* ZrTaSi4 in C2/m: SevenNet-0 (machine-learned potential) minimum optical phonon frequency ω$_{min}$ at the Γ point (imaginary modes negative) 62.54 cm^-1
* tetragonal TiAl$_2$SrO$_6$ in #123: rigid-ion Morse (force field) (remark: without LO-TO splitting) highest phonon wavenumber at q = 0 (without LO–TO splitting) 858 cm^-1
* monoclinic Pb$_6$SSe$_2$Te$_3$ in #5, under biaxial strain of +1.6% in the (100) plane: SevenNet-l3i5 (machine-learned potential) strain energy 2.057 meV atom⁻¹, average in-plane stress (tensile positive) 0.588 GPa
* ZnCd3S3Se in P1, P1 order with 46% unlike pairs: SevenNet-0+D3(BJ) (machine-learned potential) formation energy -0.68 eV atom⁻¹
* CuPt-ordered InAs$_{0.5}$Sb$_{0.5}$ in #160: PET-MAD-S 1.6 (machine-learned potential) (remark: without LO-TO splitting) highest phonon wavenumber at q = 0 (without LO–TO splitting) 204 cm^-1
* orthorhombic Au$_2$MgSiS$_4$ in #31: r2SCAN+D4 volume per atom 21.3 A^3/atom
* cubic Re$_2$RbO$_6$ in #227: DFT-LDA DOS within ~0.4 eV of E$_F$ 0.745 states/eV per atom, maximum local spin moment 0.003 μ_B
* trigonal GaIn$_2$N$_3$ in #164, under biaxial strain of +2.25% in the (10-10) plane: PBE0@PBE calculated minimum direct band gap 2.040 eV
* trigonal ordered Mg$_2$Ge$_{0.5}$Si$_{0.5}$O$_4$ in #156: DFT (PBEsol) electron effective mass m* 0.41 m_e
* Ga2SeS, sheet, -1% biaxial strain in its plane: DFT-LDA (remark: doubtful) IP 6.22 eV
* cubic ordered Si$_{0.625}$Ge$_{0.375}$ in #215, under 1.5 GPa: PET-MAD-S 1.6 (machine-learned potential) (remark: without LO-TO splitting) highest phonon wavenumber at q = 0 (without LO–TO splitting) 477 cm^-1
* Pb2SSe in P3m1: DFT (PBEsol) electron effective mass m* 0.29 m_e
* AsP4TaO10 in Pc: MACE-MPA-0 (machine-learned potential) B$_0$ 41 GPa
* ZrSnTe$_4$, 2D slab, +1% in-plane biaxial strain: PBE+rVV10L calculated VBM–CBM gap 0.00 eV
* trigonal ordered Hf$_{0.5}$Zr$_{0.5}$S$_{1.5}$Se$_{0.5}$ in #156, -1% strain applied along the [0001] axis: DFT-LDA harmonic mean of the directional hole effective masses 0.276 m_e
* hexagonal AlB$_5$N$_6$ in #187, under 1 GPa: HSE06@PBE calculated minimum direct band gap 5.205 eV